DFT results

Bi2SnZn [Fm-3m] by HLE17 => calculated bandgap 0.00 eV
cubic double perovskite NbAlSr2O6, biaxially strained by +1.5% in the (001) plane by r2SCAN => calculated bandgap 3.38 eV
ordered Hf0.25Zr0.75O2 [I-42m], biaxially strained by +1.5% in the (100) plane by DD-RSH-CAM => calculated bandgap 6.72 eV
AlHg2CuSe4 [Cm] by HSE06 => calculated bandgap 0.63 eV
Pd3SeS3Te2 [P3m1], on the lattice of Pt3SeS3Te2 by HSE06+D3(BJ) => calculated bandgap 0.00 eV
YI3, 2D slab by HSE06 => calculated bandgap 2.87 eV
NiAgB2Br8 [P-3m1] by vdW-DF-C09 => calculated bandgap 0.00 eV
Ca2Sr2P2Se [I4/mmm], P = 1 GPa by PBEsol0 => calculated bandgap 1.79 eV
Ti4N3 [I4/mmm] by LAK => calculated bandgap 0.00 eV
Pb3Cd2Se5 [R-3m], +2% uniaxial strain along [11-20], other dimensions held by HSE06 => calculated bandgap 0.90 eV
PbZrO3 [R-3c], +4.5% shear strain between [1-100] and [0001] by WC => calculated bandgap 2.32 eV
HfYNO2 [I212121] by MS2 => calculated bandgap 2.70 eV
CdHg3S2Te2 [R3m], -2% uniaxial strain along [1-100] by HSE06 => calculated bandgap 0.00 eV
CaCu2Sn2 [P4/nmm] by HSEsol+SOC => calculated bandgap 0.00 eV
SnVO4 [I41md], uudd state by optPBE-vdW => calculated bandgap 0.00 eV
AlCu3 [P63/mmc] by HSE06 => calculated bandgap 0.00 eV
InAl2NSb2 [P3m1], on the lattice of InAl2NAs2 by HSE06 => calculated bandgap 0.00 eV
ZnMg2As2 [Ibam], uniaxial [001] strain of +3%, laterally clamped by revPBE0 (remark: doubtful: the run may have ended in a false, metastable or unconverged electronic or spin state) => calculated bandgap 0.17 eV
C6H15Cl3CuN2O [Pna21], P = 1.5 GPa by HSE06+D3(BJ) => calculated bandgap 3.26 eV
Co6TiGe6 [P6/mmm], uniaxial [0001] strain of -2.25%, laterally clamped by TPSS => calculated bandgap 0.00 eV
Cu2InBTe4 [I-4] by GW (G0W0@HSE06) => calculated bandgap 1.61 eV
C14H10Br4FeS9 [P-1], P = 4 GPa by r2SCAN+D3(BJ) => calculated bandgap 0.00 eV
Na3LaAs2 [P-3m1] by WC => calculated bandgap 1.00 eV
GaZn5Mn2 [Pbam] by HSE06 => calculated bandgap 0.00 eV